DFT results

Calculations on arsenic substituted on an Si site at the coincidence interface of tetragonal MoSi2(110) with TiN(001) (1.06 nm² of interface per solute atom, surface cell ratio 6:12, relative rotation 1.7°, residual TiN strain 2.7% / -3.8%) with r²SCAN (remark: not checked against measurements; an idealized interface, with no sites tried inside the TiN) yield a minimum segregation energy over all sites, relative to a substitutional site in bulk MoSi2 (negative if bound) of -0.69 eV.
With HSE06 on r²SCAN geometries, we obtain for an In atom (bonded to 6 O at 2.12 to 2.28 Å) in indium zinc oxide (amorphous, 2 In per 1 Zn) (defect-free quenched configuration #7) (remark: such values missed their lab check, which had only other elements; a learned potential made the glass) a ¹¹⁵In NMR quadrupolar coupling parameter C_Q of -177 MHz.
Calculations on the band of the N-C stretch of CH2 bonded to C and N (mixed with the C-C stretch of CH3 bonded to C; rock of CH3 bonded to C; the lower in wavenumber of 2 such; one mode per cell) at the reacting site after the step N-H* + Hf(NEtMe)4 → N-Hf(NEtMe)3* + HNEtMe on β-phase Si3N4 (0001) surface with areal densities of 6.0 NH2/nm² and 6.0 NH/nm² (in-plane cell area of 1.5 nm²) with r²SCAN+rVV10 (remark: not checked against measurements; the product may have lower forms) yield an IR intensity per cell from the dynamic dipole normal to the surface of 0.4 km/mol.
Calculations on CO adsorbed on GaN(10-10) with one OH on each top Ga and one H on each top N (coverage 1.01 per nm², reacted: CHO2 (with OH from the surface, on Ga)) with r²SCAN+rVV10 (remark: not checked against measurements; other products may be lower) yield a reactive adsorption energy from the gas (negative if exothermic) of -0.35 eV.
Calculations on interstitial H in amorphous In-Ga-Zn oxide (In:Ga:Zn = 3:2:1) (174-atom sample no. 2) with r²SCAN + transition-state theory (remark: a learned potential made the glass; not checked against measurements) yield a hydrogen/deuterium diffusion coefficient ratio, D_H/D_D, at 200 °C of 2.0.
With r²SCAN+rVV10, we obtain for a polar Pca2_1 Hf0.5Zr0.5O2(001) slab between the O faces of two RuO2(100) electrodes shorted together (10 cation planes thick, ordered alloy, rutile RuO2 strained to fit the film, abrupt single-domain model, polarization counted from cubic fluorite, at the interface that the polarization points away from) (remark: not checked against measurements; the film reconstructed here) a height of the first electrode layer above the film's outermost cations of 1.70 angstrom, a buckling of the first electrode layer of 0.39 angstrom, a net Bader charge on the half of the electrode adjacent to the interface of -0.75 e/nm², an average Bader charge of the film's outermost O atoms of -1.04 e and a z(outermost O) − z(outermost cations) in the film (z pointing outward) of 1.53 angstrom.
Calculations on Bi on Ge's site next to S on Ge's site in diamond-cubic Ge (Fd-3m) (at the measured lattice, charge 0, spin 1/2, about Cs symmetry, nucleus: Ge with 3 Ge at 2.43 to 2.45 Å and 1 Bi at 2.72 Å, 6.18 Å from the atom with the most spin) with PBEsol on HSE06 geometries (remark: this charge is never the stable one; sensitive to the k-mesh; rough, as it's sensitive to the k-mesh; the isotropic part lacks core polarization) yield an isotropic ⁷³Ge hyperfine constant of -28.7 MHz and an anisotropic ⁷³Ge hyperfine coupling constant b (A∥ = a + 2b) of -0.67 MHz.
With rev-vdW-DF2, we obtain for Si(OEt)4 adsorbed on bare θ-TaN(0001), ending in Ta (non-dissociative adsorption, θ = 1.12 nm⁻²) (remark: the surface is metastable, as it has a lower form; at best metastable, as a reacted form is lower in r2SCAN+rVV10) a shortest O(adsorbate)-Ta(surface) bond length of 2.12 angstrom.
Calculations on the Sn–O bond-breaking step in the wet etching of SnO2 (modeled by the Sn(OH)3-OSn(OH)3 cluster) by CH3COOH(aq) (with 3 extra explicit water molecules and 1 M etchant, route where the new group first attaches to the metal) with LC-ωPBE-D3(BJ)/SMD//B3LYP-D4 (remark: this method missed its lab check; the change with temperature is unreliable; the metal has fewer neighbors than in many solids, so may react far more easily than its film; the metal may hold too few waters; ωB97M-V's barriers on metals are below measured ones; forms with a further bridge, which can be much lower, were left out) yield a lg(k/s⁻¹) per bond from Eyring theory at 80 °C and c(etchant) = 1 mol/L of 6.0.
With rev-vdW-DF2, we obtain for the reaction Ni(dmap)2* → Ni(dmap)* + dmap* on Al/Ni-terminated NiAl(110) precovered with 1.2 dmap per nm² (1.64 nm² cell, dmap: 1-dimethylamino-2-propoxide) (remark: this method missed its lab check on clean surfaces' barriers; the layer has a lower arrangement that the search missed; the search may have missed a lower arrangement of the layer; the clean surface was searched harder than the layer; DFT didn't follow the whole path; the clean surface's value is doubtful; it binds differently on the clean surface) a transition-state destabilization relative to the clean surface, both energies referenced to the gas (positive = less stable) of -0.14 eV.
Calculations on As on Ga's site next to interstitial H in zinc-blende GaAs (F-43m) (net spin 0 μB at charge +1 and 1 μB at charge 0, in a metastable form at charge +1) with DD-r²SCAN (remark: one charge is never the lowest (negative U); such barriers missed their lab check, and real ones can be far lower) yield a Marcus barrier for conduction-band electron capture by the +1 charge state of 0.82 eV, a classical hole-capture energy barrier from the crossing of the configuration-coordinate curves, initial charge 0 of 0.60 eV and a Marcus-theory energy barrier to hole capture, initial charge 0 of 0.45 eV.
Calculations on an O atom (neighbours In at 2.07 Å (which has 5 O), In at 2.13 Å (6 O), In at 2.14 Å (5 O)) in amorphous In-Ga oxide (In:Ga = 3:1) (defect-free, quenched sample 8, 1 eV broadening, energy scale calibrated to ZnO's measured peak) with r²SCAN with a full core hole (remark: such values missed their lab check; a learned potential made the glass) yield an O K-edge absorption threshold (taken at a cross-section of 0.25 Mb) of 531.38 eV, an O K-edge XAS intensity-weighted average energy (IWAE, 528–548 eV) of 538.42 eV, an O K-edge XAS peak position (1st of 4 peaks) of 533.3 eV, a position of the 2nd of 4 oxygen K-edge absorption peaks of 536.5 eV, an O K-edge photoabsorption peak location (no. 3 of 4) of 541.0 eV and an O K-edge XANES peak energy (peak 4 of 4) of 544.3 eV.
Calculations on a Nb atom (bonded to 5 Cl, and to 3 O of the surface) of intact adsorbed NbCl5 on bare, unpassivated (0001) surface of the α polymorph of Al2O3 (θ = 0.73 nm⁻²) with r²SCAN ΔSCF on r²SCAN+rVV10 geometries (remark: not checked against measurements; at best metastable, as a reacted form is lower; less sure for a transition metal in a compound) yield an initial-state term of ΔE_B(Nb 3d5/2) relative to Nb attached to 5 Cl in NbCl5 gas of -0.02 eV.
With HSE06 ΔSCF on r²SCAN+rVV10 geometries, we obtain for a Si atom (bonded to 2 H and 2 N) of intact adsorbed SiH2(NEt2)2 on surface of dried amorphous SiO2, with exposed Si atoms under strain and 1.4 free OH per square nanometre (θ = 0.69 nm⁻²) (remark: its lab check passed, but had no case like this; one small patch, and a learned potential made the glass; the surface is metastable, as it has a lower form; at best metastable, as a reacted form is lower) a BE(Si 2p3/2) relative to E_vac of the surface prior to adsorption (single-line experimental calibration) of 107.56 eV and a ΔE_B(Si 2p3/2) relative to the substrate line of -1.29 eV.
With HSE06 ΔSCF on r²SCAN+rVV10 geometries, we obtain for a Se atom (in HSe; bonded to H, and to 2 Hf of the surface) of reacted H2Se (split into HSe (on Hf) and H (on O)) on bare monoclinic HfO2(-111) (coverage 0.76 per nm²) (remark: its lab check passed, but had no case like this; its calibration, in a metal, may not carry over; other products may be lower) a BE(Se 3d5/2) relative to E_vac of the surface prior to adsorption (single-line experimental calibration) of 59.55 eV.
With r²SCAN, we obtain for a C-on-Si antisite paired with substitutional P on the Si site in 4H-SiC (4H polytype, charge -1, C1 symmetry, atom: the defect's P, with 4 C as neighbours) (remark: further local modes may be missing) a highest local vibrational mode (LVM) frequency with only this atom allowed to move of 580 1/cm, an Einstein-oscillator wavenumber ν̃_E for one atom vibrating along its second-stiffest axis in an otherwise rigid lattice of 506 1/cm and a single-atom vibrational frequency in the softest direction with all other atoms frozen of 493 1/cm.